DFT results

1. orthorhombic GeP2 [Pbam], temperature: 300, bands: hse06, carriers: holes, doping: 19: strained cells' stresses (r2SCAN) longitudinal elastic modulus (AMSET input) 41 GPa
2. ZnGaON [Pmc21]: DFT (r2SCAN) heat of formation -1.1 eV atom⁻¹
3. rhombohedral PbBi6Te10 [R-3m]: HSE06+D3 computed energy gap 0.6 eV
4. trigonal AgLuSe2 [P3m1]: r2SCAN+rVV10 volume 25 A^3/atom
5. Zr2Re4Os3 [Immm]: DFT (r2SCAN) theoretical density 17.33 g/cm³, energy above the convex hull of competing phases 374 meV/atom, E_coh per atom 7.28 eV atom⁻¹, Fermi-level density of states 0.59 per eV per atom
6. SrAg2In [Pmma]: DFT (r2SCAN) volume 25 A^3/atom
7. orthorhombic AlAsO3 [Pnma]: DFT (r2SCAN) volume 10 A^3/atom
8. tetragonal CaCd2Ge2 [I4/mmm], element: Ca: PET-MAD, harmonic, on a structure that the potential relaxed and DFT didn't one-dimensional root-mean-square displacement of calcium at 298 K (MLIP) 0.148 angstrom
9. trigonal Cu2Al3 [P-3m1]: r2SCAN+rVV10 spin polarization of the current (negative for minority spin) 0.0 %, √⟨v_F²⟩ 10.66 10⁵ m/s, lowest plasma frequency ωp along any direction 5.79 eV, resistivity scaling figure of merit ρ0 × λ 14.0 10⁻¹⁶ Ω m², resistivity × electron MFP, best axis 13.3 10⁻¹⁶ Ω m², product of bulk resistivity and mean free path along the least favourable axis 15.5 10⁻¹⁶ Ω m²
10. monoclinic LiPaP2 [P21/c]: r2SCAN+rVV10 theoretical density 6.53 g/cm³, energy above the convex hull of competing phases 68 meV/atom, E_coh per atom 4.93 eV atom⁻¹
11. monoclinic Cs3Tl5 [C2/c]: r2SCAN+rVV10 largest principal plasma frequency 1.92 eV, plasma frequency anisotropy ωp,max/ωp,mid 2.9
12. tetragonal ScNi2Si2 [I4/mmm]: DFT (PBE) net magnetic moment μ 0.0 Bohr magnetons per atom